Computed values

LaZnAsO in #166 / r²SCAN / formation energy per atom: -2.07 eV atom⁻¹
SbSeBr(103) surface in #62 / r²SCAN+D4 / surface energy: 0.23 J m-2
wurtz-stannite Ag2CdSiS4(120) surface / r²SCAN / surface energy: 0.26 J m-2
La4Be61Si6 in #150 / r²SCAN / specific surface energy of the easiest face in its most favourable termination: 1.14 J m-2 / Φ (lowest-energy face, lowest-energy termination): 4.72 eV / proportion of silicon on the lowest-energy crystal face as viewed from above: 88 %
SrSc18Hf5N24 in #139 / r²SCAN / atomic volume: 11.6 Å³ per atom
Hf2TaNbC4 in #74 / r²SCAN / crystallographic density Dx: 11.97 g/cm^3 / E_hull (compound itself excluded from the hull): 0 meV/atom / crystal binding energy relative to isolated atoms: 8.10 eV atom⁻¹ / DOS at EF: 0.30 per eV per atom
NaAlSnP2 in R3m / HSE06 / theoretical minimum direct band gap: 2.56 eV
Hf3TaC4 in #221, neutral missing carbon atom / r²SCAN with the RPA's correction / vacancy formation energy for the most electronegative species with RPA correction: 1.12 eV
LaTeF(10-11) surface in #194 / r²SCAN+rVV10 / surface energy: 0.76 J m-2
Li2In3Zr10N15 in #5, interstitial hydrogen atom / r²SCAN / binding energy Eb of one inserted H atom: -0.98 eV / excess volume of the cell with one added H atom over the pristine cell: 3.8 Å^3 / net cell magnetic moment change ΔM for one added H atom: 0.00 Bohr magnetons
NbO(PO4) in #33 / r²SCAN / crystallographic density Dx: 3.33 g/cm^3 / E_hull (compound itself excluded from the hull): -37 meV/atom / crystal binding energy relative to isolated atoms: 6.12 eV atom⁻¹
FeAu2Al2 in #139 / r²SCAN / theoretical electronic band gap: 0.00 eV
Ba3Ta5ReO9(PO4)6 in #1 / r²SCAN / atomic volume: 13.8 Å³ per atom
BaCu9Al2 in #141 / r²SCAN / crystallographic density Dx: 7.14 g/cm^3 / E_hull (compound itself excluded from the hull): 75 meV/atom / crystal binding energy relative to isolated atoms: 3.76 eV atom⁻¹ / DOS at EF: 0.43 per eV per atom
Na2Hf(BO3)2 in #148 / r²SCAN+rVV10 / crystallographic density Dx: 4.71 g/cm^3 / E_hull (compound itself excluded from the hull): -16 meV/atom / crystal binding energy relative to isolated atoms: 6.37 eV atom⁻¹
calcite-type ScBO3 in R-3c, (10-17) surface / r²SCAN / surface energy: 1.21 J m-2